crystal & space group & case & method & work function [eV] \\
\hline
ZrSb & P213 & (111) surface, ending in Zr over 3 Sb & r2SCAN meta-GGA & 3.85 \\